First-principles data

When HfTaS3Se (P3m1) is calculated with rVV10, the density of states N(E) averaged over approximately E$_{F}$ ± 0.2 eV is 0.403 states/eV per atom, the polycrystalline shear modulus in the Voigt-Reuss-Hill approximation is 26.34 GPa, the Young's modulus (Voigt–Reuss–Hill average) is 65.34 GPa, the C$_{11}$ is 132.3 GPa, the C$_{12}$ is 32.44 GPa and the C$_{13}$ is 12.77 GPa.
We ran rVV10 on MgTiAuLi (F-43m) and found that its formation energy from the elements is -0.29 eV atom⁻¹.
We ran PBEsol on Ba$_{2}$GeO$_{4}$ (I4/mmm) (-1% uniaxial strain along [001]) and found that its lowest q = 0 optical phonon frequency ν$_{opt}$ (minus sign if imaginary) is 103.3 cm-1.
We ran SCAN+rVV10 on Rb4HIBr2 (P2/m) and found that its effective mass of electrons is 0.91 m₀.
When GdIr$_{2}$Ga$_{2}$ (I4/mmm) is calculated with PBEsol, the lattice parameter along the a axis is 4.196 angstrom, the c-axis length is 9.973 angstrom, the ρ$_{calc}$ is 12.88 g/cc, the nearest-neighbor distance averaged over all atoms is 2.602 angstrom, the shortest center-to-vertex distance in the Ir coordination polyhedron is 2.450 angstrom and the distance from Ir to its farthest first-shell neighbor is 2.450 angstrom.
When AlRhF$_{6}$ (R-3) (+3% uniaxial strain along [1-100], other dimensions held) is calculated with vdW-DF-C09, the calculated min. direct gap is 1.796 eV.
We ran WC on Ta$_{3}$TiMo$_{2}$ (P4/mmm) and found that its density of states N(E) averaged over approximately E$_{F}$ ± 0.2 eV is 1.147 states/eV per atom.
When CaCrMnP2 (I-4m2) (+3% biaxial strain in the (100) plane) is calculated with SCAN+rVV10, the magnetic moment per atom is 0.78 μB/atom.
We ran r2SCAN on L12 Pd3Sn (Pm-3m) (+3.6% biaxial strain in the (001) plane, other dimensions held) and found that its lowest q = 0 optical phonon frequency ν$_{opt}$ (minus sign if imaginary) is 71.99 cm-1.
When Sn$_{3}$S$_{4}$Se$_{2}$ (P3m1) is calculated with HISS, the calculated E$_{g}$ is 1.82 eV.
When In$_{4}$BAs$_{3}$Sb$_{2}$ (Cm) is calculated with PBEsol (remark: without LO-TO splitting), the highest Γ-point phonon frequency is 567 cm-1.
When ordered Mo$_{0.5}$W$_{0.5}$S$_{3}$ (C2/m) is calculated with PBEsol (remark: doubtful: the cell and its end members may not have kept one structure), the energy of mixing ΔE$_{mix}$ (reference states: MoS$_{3}$ and WS$_{3}$, both in space group Imma) is -1.347 meV/atom.
When BaN$_{6}$ (Fddd) is calculated with HISS, the calculated E$_{g}$ is 5.48 eV.
When Hg$_{2}$Zn$_{4}$S$_{5}$Se (R3m) (+1% biaxial strain in the (0001) plane) is calculated with PET-OMat-S (machine-learned potential), the lowest q = 0 optical phonon frequency ν$_{opt}$ (minus sign if imaginary) is 23.06 cm-1.
When Mg$_{3}$Zn$_{3}$S$_{4}$Te$_{2}$ (P3m1) is calculated with PBEsol, the atomic volume is 23.8 Å^3/atom.
We ran DD-RSH-CAM+SOC on Ba$_{3}$SiSe$_{5}$ (I4/mcm) and found that its calculated E$_{g}$ is 2.88 eV. When Ba3SiSe5 (orthorhombic, Pnma) is measured, the band gap is 2.58 eV.